At the HSE06 level, C substituting for O (CO) in ferroelectric orthorhombic hafnium oxide (at the O site with 4 Hf neighbors (average distance 2.18 Å), spin moment 0 μB in the +6 charge state and 1 μB in the +5 charge state, with the +5 charge state in a metastable structure) (remark: it has rearranged away from the named sites; one charge is never the lowest (negative U); an unsure charge correction; a lower structure may be missing) shows a generalised configuration coordinate offset ΔQ between the +6 and +5 charge states of 3.00 amu^½ Å and a maximum ionic displacement between the +6 and +5 charge states of 0.27 angstrom.
At the r2SCAN+rVV10 level, tetragonal (P42/nmc) ZrO2 with Zn on 3.12% of the cation sites and W on 3.12% of the cation sites (stress-free, one quasi-random Zr30ZnWO64 cell) (remark: this method missed its lab check) shows an energy referenced to the polar Pca21 structure of 11.6 meV per formula unit.
According to PBEsol on HSE06 geometries, the P–H complex (P_Si–H_i) in hafnon (hafnium silicate) (charge -1, spin 1/2, about C1 symmetry, nucleus: P with 1 H at 1.40 Å and 4 O at 1.69 to 1.78 Å, part of the defect and with the most spin) (remark: this charge is never the stable one) has a net spin within the atom's Voronoi cell of 0.389 electrons.
At the transition-state theory on r2SCAN+rVV10 level, the reaction O-Mn(iPr-amd)* + NH3 → O-Mn(NH2)* + HiPr-amd (co-reactant's ligand exchange; following O-H* + Mn(iPr-amd)2 → O-Mn(iPr-amd)* + HiPr-amd; the grafted Mn is bonded to one O and one OH of the surface; iPr-amd = N,N'-diisopropylacetamidinato) on hydroxylated α-cristobalite SiO2(101) with 4.9 single silanols per nm² (1.63 nm² surface cell) (remark: this method missed its lab check on barriers; a barrierless path may exist) shows a log10 of the surface reaction rate constant in s⁻¹, starting from the adsorbed state, at 400 °C of 6.4.
According to HSE06-D3(BJ)//r2SCAN+rVV10, the ligand transfer O* + SO2Cl2 → O-SO2Cl* + Cl*, which hands Cl to a top Al atom (originally bonded to 3 O) on adsorbate-free α-Al2O3(0001) (1.37 nm² surface cell) (remark: not checked against measurements; includes a rearrangement of the surface) has a reaction energy from the separated reactants to the product of -2.78 eV.
At the ωB97M-V/SMD//B3LYP-D4 level, the second transition state in the aqueous cleavage of the Ge-O bond of GeF3-OSiH3 (a cluster model of SiGe's oxide) by acid hydrolysis with H3O⁺ (3 further explicit waters, etchant at 1 mol/L, associative path; at this point: Ge-O forms) shows a Wiberg bond index of the Ge–O bond to the leaving group of 0.74, a net atomic charge of the germanium centre from intrinsic atomic orbitals of 1.89 e, a leaving O atom charge (IAO) of -0.97 e and a Wiberg bond index (WBI) for the incipient Ge–O bond of 0.03.
At the rev-vdW-DF2 level, atomic I adsorbed on Ru(0001) precovered with 1.3 dmpd per nm² (1.59 nm² cell, dmpd: 2,4-dimethylpentadienyl) (remark: this method missed its lab check on clean surfaces; the clean surface's cell may differ in width) shows a ΔE_ads relative to the clean surface (positive = weaker adsorption) of 0.06 eV.
At the LAK + Landauer transport level, P at the Σ27 (115)[1-10] symmetric tilt grain boundary in fcc Cu (substituting for Cu, 3.01 solute atoms per nm²) (remark: the same calculation in r2SCAN missed its lab check on pure metals' clean boundaries; may depend on the cell's size; may not be converged; the boundary changed form in its last relaxation) shows an excess specific resistance relative to the clean boundary of 0.253 fΩ m², a specific resistance of 0.377 fΩ m², an electron reflection coefficient R (mean) of 29.8 % and a G/A (Landauer) of 0.7909 ×10¹⁵ S/m².